formula, system, theory, remark, energy relative to the start at s = 0.82 Å [meV per 4-atom cell], energy relative to the start at s = 0.92 Å [meV per 4-atom cell], energy relative to the start at s = 1.05 Å [meV per 4-atom cell]
monolayer of SnS-type Pb2STe whose upper sublayer holds Pb and S and whose lower sublayer holds Pb and Te, "single-domain polarization reversal in a frozen cell, reaction coordinate s = path length in all-atom coordinates", r2SCAN+rVV10, not checked against measurements, 24.0, 8.8, 0.0